Compound; Space group; System; Theory; Remark; ⁴⁵Sc isotropic hfc constant [MHz]; (A_∥ − a_iso)/2 for the ⁴⁵Sc nucleus [MHz]
monoclinic ZrO2; -; chlorine on the oxygen site paired with scandium on the zirconium site, charge -1, spin 1/2, on the O site with 3 Zr at a mean 2.09 Å, about C1 symmetry, nucleus: Sc with 6 O at 2.03 to 2.61 Å and 1 Cl at 2.40 Å, part of the defect, 4.63 Å from the atom with the most spin; hybrid DFT (HSE06); transition-metal guests' couplings missed their lab check; 0.64; 0.17
GaN; -; scandium on the gallium site paired with the nitrogen self-interstitial, charge +1, spin 1, about Cs symmetry, nucleus: Sc with 6 N at 2.03 to 2.64 Å, part of the defect, 2.12 Å from the atom with the most spin; r2SCAN on HSE06 geometries; transition-metal guests' couplings missed their lab check; 23.2; 3.02
m-HfO2; -; scandium on the hafnium site, charge +1, spin 1, about C1 symmetry, nucleus: Sc with 7 O at 2.11 to 2.21 Å, part of the defect, 2.16 Å from the atom with the most spin; PBEsol on HSE06 geometries; "transition-metal guests' couplings missed their lab check; a lower, rearranged state exists"; -9.28; 0.44
wurtzite AlN; P63mc; Be on Al's site next to Sc on Al's site, charge 0, spin 1/2, about C1 symmetry, nucleus: Sc with 4 N at 2.04 to 2.08 Å, part of the defect, 3.78 Å from the atom with the most spin; r2SCAN on HSE06 geometries; transition-metal guests' couplings missed their lab check; -0.11; 0.52
4H-SiC; P63mc; B on C's site next to Sc on Si's site, 4H polytype, charge -1, spin 1/2, on the hexagonal site of C and the quasi-cubic site of Si, about Cs symmetry, nucleus: Sc with 3 C at 2.11 to 2.15 Å and 1 B at 2.15 Å, part of the defect, 2.15 Å from the atom with the most spin; DD-PBE0 on HSE06 geometries; "transition-metal guests' couplings missed their lab check; the orbital term is left out, and may be large"; 211; 32.9